First-principles data

crystal & space group & case & functional & calculated energy band gap [eV] & experimental value \\
\hline
tetragonal MgHg$_{2}$WN$_{4}$ & #121 & - & PBEsol & 0.25 & - \\
tetragonal MgCdZn$_{2}$O$_{4}$ & #119 & - & M06-2X & 5.62 & - \\
B3NP2 & Imm2 & +3.6% uniaxial strain along [001] & LDA & 0.76 & - \\
beta-gallium(III) nitride & - & +1.5% shear strain between [110] and [001] & DD-r2SCANH+SOC & 3.42 & unstrained GaN (zincblende, F-43m): band gap 3.3 eV (0 K) \\